- AlSc3O6 (No. 8), on the lattice of Ga3AlO6: GGA-PBE average electron effective mass 0.92 mₑ
- GaInSc2O6 (No. 8), -1.5% uniaxial strain along [010]: r²SCAN average electron effective mass 0.48 mₑ
- HfP2S6 (No. 43), -0.5% biaxial strain in the (001) plane: r²SCAN (remark: doubtful) average electron effective mass 1.89 mₑ
- boron antimonide (No. 216): r²SCAN average electron effective mass 0.31 mₑ
- TaLi7O6 (No. 146), +4.5% uniaxial strain along [0001]: r²SCAN average electron effective mass 2.34 mₑ
- Zn2SSe (Cm): revTPSS average electron effective mass 0.15 mₑ
- InK3F6 (No. 225): GLLB-SC average electron effective mass 0.77 mₑ
- VInSr2O6 (No. 225), +2.25% shear strain between [110] and [001]: GLLB-SC (remark: doubtful) average electron effective mass 3.12 mₑ
- alpha-LiH2N: PBE+D3(BJ) average electron effective mass 0.56 mₑ
- Sn4Se5S3 (No. 156): vdW-DF-C09 average electron effective mass 0.30 mₑ
- CrO3 (Ama2), -0.8% biaxial strain in the (010) plane: DFT-LDA (remark: doubtful) average electron effective mass 5.25 mₑ
- boron nitride (No. 194), +0.5% biaxial strain in the (0001) plane: GLLB-SC average electron effective mass 0.72 mₑ
- Zn2RbBO3Cl2 (No. 155): AM05 average electron effective mass 0.49 mₑ
- Al2InSc3N6 (No. 5), -3% uniaxial strain along [001], other dimensions held: GGA-PBEsol average electron effective mass 0.44 mₑ
- lutetium tantalate (No. 115): r²SCAN (remark: doubtful) average electron effective mass 0.73 mₑ
- ScIn3N4 (No. 7): GGA-PBEsol average electron effective mass 0.16 mₑ
- Cu3Ag3N2 (No. 115), +1.5% uniaxial strain along [110]: DFT-LDA average electron effective mass 0.62 mₑ
- GeSi13 (No. 160), +2% biaxial strain in the (0001) plane, other dimensions held: GFN1-xTB (tight binding) average electron effective mass 0.36 mₑ
- PbGeO2 (No. 129): rev-vdW-DF2 average electron effective mass 0.37 mₑ
- HfSSe (Pm), -0.5% biaxial strain in the (001) plane: PBE+D3(BJ) (remark: doubtful: the gap is so narrow that the bands may be inverted) average electron effective mass 0.43 mₑ
- SnGe2SiO8 (No. 65): SCAN average electron effective mass 0.27 mₑ
- In2GaAl2P5 (Cm), +1.5% biaxial strain in the (100) plane: optB88-vdW (remark: doubtful) average electron effective mass 0.44 mₑ
- B2NP (No. 25): GFN1-xTB (tight binding) average electron effective mass 0.55 mₑ
- B4AlSbAs4 (No. 8), +3% shear strain between [010] and [001]: GGA-PBE (remark: doubtful) average electron effective mass 0.43 mₑ
- Al2GaInSe6 (No. 8), +2.4% biaxial strain in the (001) plane: GGA-PBE average electron effective mass 0.24 mₑ
- magnesium metagermanate (No. 99): DFT-LDA average electron effective mass 0.25 mₑ
- Zn3Mg4O7 (No. 8), -3% uniaxial strain along [001]: DFT-LDA average electron effective mass 0.29 mₑ
- GeTiO4 (No. 149): LAK average electron effective mass 2.11 mₑ
- HfSnPb2O6 (No. 123): optB88-vdW average electron effective mass 0.29 mₑ
- SnCe2O6 (No. 164): BLYP+U average electron effective mass 2.11 mₑ
- GeSi5N8 (I-4), +1.5% biaxial strain in the (100) plane: GGA-PBEsol average electron effective mass 0.75 mₑ
- CdCaCl4 (No. 10): PBE+D3(BJ) average electron effective mass 0.49 mₑ